DFT results

| compound | system | theory | remark | result |
|---|---|---|---|---|
| solution-phase equilibrium HPO4²⁻ + [Ba(H2O)9]²⁺ ⇌ [Ba(HPO4)(H2O)8]⁰ + H2O (solvent: water) | ligand, in any protonation state: phosphate | ωB97M-V/SMD//B3LYP-D4 with no outer waters | this method missed its lab check; the method's mean absolute error on like measurements is 8.1 log units | log10 of the binding constant at 25 °C 6.1; standard Gibbs energy of reaction at 25 °C -34.9 kJ/mol |
| inner-sphere complexation of [Mg(H2O)6]²⁺ with F⁻ in water to give [MgF(H2O)5]⁺ and H2O | - | ωB97M-V/SMD//B3LYP-D4 with 12 explicit outer waters | this method missed its lab check; the method's mean absolute error on like measurements is 1.8 log units | log10 of the binding constant at 25 °C 3.6; standard Gibbs energy of reaction at 25 °C -20.5 kJ/mol |
| the aqueous equilibrium [Cu(H2O)4]⁺ + C3H6NO2⁻ ⇌ [Cu(C3H6NO2)(H2O)] + 3 H2O | ligand, in any protonation state: β-alaninate | ωB97M-V/SMD//B3LYP-D4 with 12 explicit outer waters | this method missed its lab check; the method's mean absolute error on like measurements is 1.8 log units | log10 of the binding constant at 25 °C 5.7; standard Gibbs energy of reaction at 25 °C -32.7 kJ/mol |
| aqueous equilibrium [Cd(HO2)2(H2O)4] + HO2⁻ ⇌ [Cd(HO2)3(H2O)2]⁻ + 2 H2O | ligand, in any protonation state: peroxide | PBE0-D3(BJ)/SMD//B3LYP-D4 with no outer waters | the same calculation in ωB97M-V/SMD missed its lab check; the method's mean absolute error on like measurements is 8.8 log units | log10 of the binding constant at 25 °C 7.9 |
| the aqueous equilibrium [HfF2(H2O)6]²⁺ + F⁻ ⇌ [HfF3(H2O)5]⁺ + H2O | - | PBE0-D3(BJ)/SMD//B3LYP-D4 with no outer waters | the same calculation in ωB97M-V/SMD missed its lab check; the method's mean absolute error on like measurements is 8.8 log units; a structure keeps a stray imaginary mode | log10 of the binding constant at 25 °C 23.5 |
| aqueous complexation reaction [Fe(H2O)6]³⁺ + I⁻ = [FeI(H2O)5]²⁺ + H2O | - | PBE0-D3(BJ)/SMD//B3LYP-D4 with 12 explicit outer waters | the same calculation in ωB97M-V/SMD missed its lab check; the method's mean absolute error on like measurements is 2.2 log units | log10 of the binding constant at 25 °C -1.6 |
| conversion of aqueous [Cu(H2O)6]²⁺ to [Cu(CHN4)(H2O)4]⁺ with uptake of one CHN4⁻ and loss of 2 H2O | ligand, in any protonation state: tetrazolate | ωB97M-V/C-PCM//B3LYP-D4 with no outer waters | the same calculation in ωB97M-V/SMD missed its lab check | log10 of the binding constant at 25 °C 9.9 |
| the aqueous equilibrium [Y(H2O)8]³⁺ + C6H5O7³⁻ ⇌ [Y(C6H5O7)(H2O)5] + 3 H2O | ligand, in any protonation state: citrate | ωB97M-V/C-PCM//B3LYP-D4 with no outer waters | the same calculation in ωB97M-V/SMD missed its lab check | log10 of the binding constant at 25 °C 36.9 |
| the aqueous equilibrium [Ru(H2O)6]³⁺ + HPO4²⁻ ⇌ [Ru(HPO4)(H2O)5]⁺ + H2O | ligand, in any protonation state: phosphate | PBE0-D3(BJ)/SMD//B3LYP-D4 with 12 explicit outer waters | the same calculation in ωB97M-V/SMD missed its lab check; the method's mean absolute error on like measurements is 2.2 log units | log10 of the binding constant at 25 °C 9.1 |
| the aqueous equilibrium [Cd(H2O)7]²⁺ + NO3⁻ ⇌ [Cd(NO3)(H2O)5]⁺ + 2 H2O | ligand, in any protonation state: nitrate | PBE0-D3(BJ)/SMD//B3LYP-D4 with 12 explicit outer waters | the same calculation in ωB97M-V/SMD missed its lab check; the method's mean absolute error on like measurements is 2.2 log units | log10 of the binding constant at 25 °C 3.4 |
| inner-sphere complexation of [AuCl(H2O)3]²⁺ with Cl⁻ in water to give [AuCl2(H2O)2]⁺ and H2O | - | LC-ωPBE-D3(BJ)/SMD//B3LYP-D4 with no outer waters | the same calculation in ωB97M-V/SMD missed its lab check; the method's mean absolute error on like measurements is 8.8 log units | log10 of the binding constant at 25 °C 25.5 |
| the aqueous equilibrium [Ce(H2O)8]³⁺ + C4H4O6²⁻ ⇌ [Ce(C4H4O6)(H2O)6]⁺ + 2 H2O | ligand, in any protonation state: L-tartrate | LC-ωPBE-D3(BJ)/SMD//B3LYP-D4 with no outer waters | the same calculation in ωB97M-V/SMD missed its lab check; the method's mean absolute error on like measurements is 8.8 log units | log10 of the binding constant at 25 °C 10.4 |